the reactant complex of the gas-phase ligand exchange GeCl4 + Al(C2H5)3 → GeCl3CH2CH3 + Al(C2H5)2Cl, singlet by PBE0-D3(BJ)//ωB97X-D3(BJ) (remark: not checked against measurements) -> enthalpy at 298 K relative to the separated reactants -23.3 kJ/mol
gas-phase TaF5 + Al(CH3)2Cl ligand-exchange product complex before dissociation into TaClF4 and Al(CH3)2F, in the singlet electronic state by ωB97M-V//ωB97X-D3(BJ) (remark: not checked against measurements) -> enthalpy at 298 K relative to the separated reactants -141.4 kJ/mol
the reactant complex of the gas-phase insertion Nb(CH3)3Cl2 + SiH2 → Nb(SiH2Cl)(CH3)3Cl, singlet by PW6B95-D3(BJ)//ωB97X-D3(BJ) (remark: not checked against measurements) -> enthalpy at 298 K relative to the separated reactants -106.8 kJ/mol
intermediate of the gas-phase ligand exchange Al(CH3CH(CH3)O)(CH3)2 + BH3 → AlH(CH3)2 + BH2OCH(CH3)2, singlet, with both the reactant and the product bonds by PBE0-D3(BJ)//ωB97X-D3(BJ) (remark: not checked against measurements) -> enthalpy at 298 K relative to the separated reactants -165.2 kJ/mol
an intermediate of the gas-phase ligand exchange TiBr4 + AlCl3 → TiBr3Cl + AlBrCl2, singlet, with both the old and the new bonds by PW6B95-D3(BJ)//ωB97X-D3(BJ) (remark: not checked against measurements) -> enthalpy at 298 K relative to the separated reactants -58.3 kJ/mol
initial complex of MoOF4 with SiH(CH3)3 on the gas-phase ligand-exchange pathway to MoH(O)F3 + SiF(CH3)3, in the singlet electronic state by r2SCAN-D4//ωB97X-D3(BJ) (remark: not checked against measurements) -> enthalpy at 298 K relative to the separated reactants -32.4 kJ/mol
the reactant complex of the gas-phase ligand exchange AlH(CH3)2 + AlI3 → Al(CH3)2I + AlHI2, singlet by PBE0-D3(BJ)//ωB97X-D3(BJ) (remark: not checked against measurements) -> enthalpy at 298 K relative to the separated reactants -109.3 kJ/mol
ligand-exchange intermediate for WO2Cl2(g) + BH3(g) → WH(O)2Cl(g) + BH2Cl(g), singlet, whose only reacting bonds are the old W-Cl and the new W-H, off the path by r2SCAN-D4//ωB97X-D3(BJ) (remark: not checked against measurements) -> enthalpy at 298 K relative to the separated reactants -97.0 kJ/mol
the product complex of the gas-phase protolysis Ir(EtCp)(cod) + N2H4 → Ir(NH2NH)(cod) + EtCpH, singlet; EtCpH: 1-ethylcyclopentadiene, cod: 1,5-cyclooctadiene by ωB97M-V//ωB97X-D3(BJ) (remark: not checked against measurements) -> enthalpy at 298 K relative to the separated reactants 72.6 kJ/mol
gas-phase TaI5 + Zn(C2H5)2 ligand-exchange product complex before dissociation into Ta(C2H5)I4 and Zn(C2H5)I, in the singlet electronic state by PW6B95-D3(BJ)//ωB97X-D3(BJ) (remark: not checked against measurements) -> enthalpy at 298 K relative to the separated reactants -131.5 kJ/mol
post-reaction complex in the gas-phase reaction of CH3CH2SH with Si(OCH3)(OSiH3)3 to give Si(OH)(OSiH3)3 and CH3CH2SCH3, singlet; second reactant: a molecular model of a methoxy group; surface modeled: silica by r2SCAN-D4//ωB97X-D3(BJ) (remark: not checked against measurements) -> enthalpy at 298 K relative to the separated reactants -81.8 kJ/mol
gas-phase TaI5 + Al(C2H5)3 ligand-exchange product complex before dissociation into Ta(C2H5)I4 and Al(C2H5)2I, in the singlet electronic state by ωB97M-V//ωB97X-D3(BJ) (remark: not checked against measurements) -> enthalpy at 298 K relative to the separated reactants -123.0 kJ/mol
reactant complex of the gas-phase reaction Zr(N(CH3)2)4 + cyclo[OSiH2OSiH2] → Zr(OSiH2OSiH2N(CH3)2)(N(CH3)2)3, singlet; second reactant: a molecular model of a siloxane ring of two Si; surface modeled: silica by r2SCAN-D4//ωB97X-D3(BJ) (remark: not checked against measurements) -> enthalpy at 298 K relative to the separated reactants -73.7 kJ/mol
reactant complex of the gas-phase abstraction Ru(PhEt)(chd) + CH3 → Ru(cyclo[CH2CHCHCHCHCH])(PhEt) + CH4, doublet; PhEt: ethylbenzene, chd: 1,3-cyclohexadiene by PW6B95-D3(BJ)//ωB97X-D3(BJ) (remark: not checked against measurements) -> enthalpy at 298 K relative to the separated reactants -5.4 kJ/mol
ligand-exchange intermediate for RhCl3(g) + Al(CH3)3(g) → Rh(CH3)Cl2(g) + Al(CH3)2Cl(g), off-pathway species, S = 0, with both reactant-side and product-side bonds by PW6B95-D3(BJ)//ωB97X-D3(BJ) (remark: not checked against measurements; a ground state's spin is unsure) -> enthalpy at 298 K relative to the separated reactants -190.2 kJ/mol
intermediate in the gas-phase oxidative addition of H2 to IrCl(CO)2 to give IrH2Cl(CO)2, singlet, with both the reactant and the product bonds by r2SCAN-D4//ωB97X-D3(BJ) (remark: not checked against measurements) -> enthalpy at 298 K relative to the separated reactants -33.2 kJ/mol